We ran r2SCAN+rVV10//rev-vdW-DF2 on an adlayer of N(CH3)2 on the Si-terminated (111) surface of CoSi2 (1.12 nm² cell) (remark: not checked against measurements) and found that its mean energy of formation per adspecies at a surface density of 0.9 nm⁻², relative to CH4(g), NH3(g) and H2(g) is 1.00 eV, its mean energy of formation per adspecies at a surface density of 1.8 nm⁻², relative to CH4(g), NH3(g) and H2(g) is 1.05 eV, its mean energy of formation per adspecies at a surface density of 2.7 nm⁻², relative to CH4(g), NH3(g) and H2(g) is 1.09 eV, its mean energy of formation per adspecies at a surface density of 3.6 nm⁻², relative to CH4(g), NH3(g) and H2(g) is 1.13 eV, its mean energy of formation per adspecies at a surface density of 4.5 nm⁻², relative to CH4(g), NH3(g) and H2(g) is 1.31 eV and its mean energy of formation per adspecies at a surface density of 5.4 nm⁻², relative to CH4(g), NH3(g) and H2(g) is 1.55 eV.

We ran HISS on a nearest-neighbor V_Si–Ge_Si pair in Si (net spin 1 μB at charge +1 and 0 μB at charge 0) (remark: the spin is unsure; this method missed its lab check) and found that its charge-state transition level (0/+1) referenced to the VBM is 0.54 eV and its charge-state transition level (0/+1) under the CBM is 0.87 eV.

When an O atom (bonded to 1 Ga and 2 Zn; 3.42 Å from the defect) at interstitial H (charge +1; as a hydroxyl; nearest metals In at 2.6 Å, Zn at 2.7 Å, In at 2.8 Å, Ga at 3.0 Å and In at 3.1 Å) in low-density amorphous structure of InGaZnO4 at 5.53 grams per cubic centimetre is calculated with DFT-r2SCAN (remark: such values missed their lab check; a learned potential made the glass), the ¹⁷O NMR quadrupolar coupling parameter C_Q is 3.74 MHz and the EFG asymmetry parameter η is 0.48.

When a Zn atom (bonded to 4 O at 1.92 to 2.02 Å) in amorphous 1:3:2 indium-gallium-zinc oxide (defect-free, quenched sample 1) is calculated with HSE06 on r2SCAN geometries (remark: such values missed their lab check; a learned potential made the glass), the electric quadrupole interaction constant C_Q(⁶⁷Zn) is 15.6 MHz.

When a Ga atom (bonded to 4 O; 3.92 Å from the defect) at an O vacancy holding one H (charge +1; as H on metal; the missing O was bonded to 3 Ga; nearest metals Ga at 1.8 Å, Ga at 2.2 Å, Ga at 2.4 Å, Ga at 3.3 Å and Ga at 3.5 Å) in amorphous Ga-Zn-O with Ga:Zn = 5:1 is calculated with LAK on r2SCAN geometries (remark: such values missed their lab check; a learned potential made the glass), the quadrupole interaction constant C_Q of the ⁷¹Ga nucleus is -15.6 MHz.

When Ni(CH2CHCH2) adsorbed on the Si-precovered (13.0 nm⁻²), Ni/Si-terminated (111) surface of NiSi (1.16 nm² cell) is calculated with rev-vdW-DF2 (remark: this method missed its lab check on clean surfaces), the formation energy E_f with respect to solid nickel and gaseous CH4 and H2 is 1.81 eV and the change in adsorption energy relative to the clean surface (positive = weaker binding) is 0.54 eV.

When the wet-etch step in which HCl in water breaks the In-O bond of the In2O3 cluster model In(OH)2(H2O)-OIn(OH)2(H2O) (3 further explicit waters, etchant at 1 mol/L, its parts already together, a path on which the metal first binds the new group) is calculated with B3LYP-D4/C-PCM (remark: this method missed its lab check; the metal has fewer neighbors than in many solids, so may react far more easily than its film; the metal may hold too few waters; ωB97M-V's barriers on metals are below measured ones; forms with a further bridge, which can be much lower, were left out), the rise in G at 25 °C evaluated between the same two points as the ωB97M-V barrier is 31.6 kJ/mol.

We ran DFT-r2SCAN on wurtzite Al0.67Sc0.33N:Hf with 18.8% cation-site substitution and 6.25% of cation sites vacant for charge compensation (stress-free, one quasi-random Al20Sc16Hf9N48 cell) and found that its c-axis longitudinal speed of sound under open-circuit conditions is 6.58 km s⁻¹.

When the reaction Al* + 3 CH3COOH(g) → Al vacancy holding 3 H + Al(CH3COO)3(g) at a top Al atom (originally bonded to 3 O) on clean amorphous Al2O3 surface (1.11 nm² cell) is calculated with RPBE//r2SCAN+rVV10 (remark: r2SCAN+rVV10 missed its lab check on which materials etch; one patch of a glass that a learned potential made), the ΔE_overall per atom removed is -2.24 eV.

We ran optB88-vdW//rev-vdW-DF2 on TaCl/ε-TaN(10-11) (N-terminated surface) (remark: the same calculation in rev-vdW-DF2 missed its lab check) and found that its formation energy E_f with respect to solid tantalum and gaseous HCl and H2 is -1.51 eV.

When a C atom (in CO; bonded to O, and to 2 Ru of the surface) of reacted tricarbonyl(2,3-dimethylbutadiene)ruthenium (split into C8H10O2Ru (on Al and Ru) and CO (on Ru)) on clean (110) surface of RuAl (coverage 1.00 per nm²) is calculated with RPBE ΔSCF on r2SCAN+rVV10 geometries (remark: its lab check passed, but had no case like this; other products may be lower), the C 1s BE (vs. EF, one-point calibration to experiment) is 285.37 eV.

When SiMe3(NMe2) adsorbed on fluorinated rutile TiO2(110), with 5.2 terminal F and 5.2 bridging F per nm² (coverage 0.87 per nm², intact) is calculated with r2SCAN+rVV10 (remark: the gap nearly closes, so it's sensitive to the cell and method; the surface is metastable, as it has a lower form), the q_ads (Bader, net) is 0.64 e, the shift in the local vacuum level above the surface upon adsorption is -1.99 eV and the absolute net spin population of the adsorbate from Hirshfeld analysis is 0.63 μ_B.

We ran PBE0-D3(BJ) on the gas-phase reaction GeCl(NMe2)3 → Ge(NMe2)3 + Cl and found that its DH_298 (bond dissociation enthalpy) is 404.0 kJ/mol and its ΔS(298 K, 1 bar) for the reaction is 132 J/(mol K).

We ran DFT (LDA) on polar orthorhombic (Pca21) ZrO2 ((111) film at 0% biaxial strain, single domain, axis 1 the long one and 3 along the polarization as counted from fluorite) (remark: not checked against measurements) and found that its 33 component of the piezoelectric stress tensor e is -1.78 C/m², its 31 component of the piezoelectric stress tensor e is -1.21 C/m², its 32 component of the piezoelectric stress tensor e is -1.72 C/m², its 15 component of the piezoelectric stress tensor e is -0.19 C/m² and its 24 component of the piezoelectric stress tensor e is 0.77 C/m².

We ran r2SCAN+rVV10 on a single Mo adatom on Cu(111) under 3% of biaxial compression and found that its minimum adatom–Cu distance in the ground-state adsorption geometry is 2.55 Å, its zad − z_top(clean) at the lowest-energy site is 2.10 Å, its Bader partial charge at the energetically preferred site is 0.44 e and its adatom local spin magnetic moment, magnitude, by Hirshfeld analysis at the energetically most favourable site is 4.26 μ_B.

When CH3Br adsorbate on NbSi2(10-12), Si-terminated is calculated with rev-vdW-DF2 (remark: this method missed its lab check on binding energies), the adsorption free energy in the harmonic approximation at 200 °C and 10 Pa is 0.61 eV, the adsorption free energy in the harmonic approximation at 300 °C and 10 Pa is 0.82 eV and the adsorption free energy in the harmonic approximation at 400 °C and 10 Pa is 1.04 eV.

We ran DFT-PBEsol on the N-terminated rock-salt TiN(111) / L12 Al3Sc(111) junction (listed from the bottom up, matched at 4:1 surface cells, strained by up to 1.8%, close-packed rows parallel) (remark: the same calculation in r2SCAN missed its lab check; an idealized interface) and found that its Al3Sc-on-TiN work of adhesion is 5.06 J/m^2.

We ran DFT-HSE06 on wurtzite AlN co-doped with Mg (25% of cation sites) and Ti (25% of cation sites) (stress-free, one quasi-random Al24Mg12Ti12N48 cell) and found that its c-axis longitudinal speed of sound under open-circuit conditions is 8.67 km s⁻¹.

We ran LC-ωPBE-D3(BJ)/SMD//B3LYP-D4 on the aqueous scission of the germanium–silicon bond in Ge(SiH3)(OH)2-SiH3 (a molecular model for SiGe) by HF in the presence of H3O⁺ (3 further explicit waters, etchant at 1 mol/L, its parts already together, an alternative to the lowest path found, associative path) (remark: this method missed its lab check; ωB97M-V's barriers for Ge and SiGe are far above those from measured etch rates) and found that its ΔG‡(25 °C, largest rise from reactants or any earlier minimum) is 180.0 kJ/mol.

When the removal of one surface atom as Al(g) on F/Al(110) with 26.7 F atoms nm⁻² adsorbed on the originally clean surface (0.90 nm² cell) is calculated with RPBE//r2SCAN+rVV10 (remark: not checked against measurements; a rebuilt layer, which a real surface needn't reach; an upper bound), the minimum removal energy over the sites sampled, any ligands coming from the surface is 3.02 eV.

We ran harmonic transition-state theory on optB88-vdW//rev-vdW-DF2 on the H-transfer step from adsorbed CH3CHOH to the Rh(111) surface, CH3CHOH* → CH2CHOH* + H* (remark: the same calculation in rev-vdW-DF2 missed its lab check on barriers) and found that its log10 k_fwd (s⁻¹) at 200 °C is 7.3, its log10 k_fwd (s⁻¹) at 300 °C is 8.2, its log10 k_fwd (s⁻¹) at 400 °C is 8.9 and its 300 °C reverse rate constant per site at unit coverages, log10(k/s⁻¹) is 6.7.

We ran ωB97X-D3(BJ) on gaseous PH2(OMe)⁺ (doublet, cation of: methoxyphosphine) and found that its ZPE is 1.645 eV, its lowest normal-mode frequency (harmonic) is 87 1/cm and its highest ν_harm is 3226 1/cm.

When substitutional Ca on the Ga site at the 180° domain wall lying in the (10-10) plane of wurtzite GaN (the zigzag inversion boundary IDB*, charge -1, one defect per 99 Å² of wall, wall moving held flat) is calculated with LDA on r2SCAN+rVV10 geometries (remark: not checked against measurements; uncorrected for its images' field, which can attract the wall), the energy barrier for the DW to step through the point defect, easy direction of motion is 3.341 eV, the energy barrier for the domain wall to step through the defect in the harder direction is 3.737 eV, the overall migration barrier of the domain wall past the defect in the easier direction is 3.737 eV and the overall barrier to wall passage through the defect, higher-barrier direction is 3.738 eV.

When an Y_Nb center in ζ-Nb2O5 is calculated with DD-RSH-CAM (remark: a further charge may be stable), the most positive stable charge state is 0.00 e and the lowest value of q among the stable charge states is -2 e.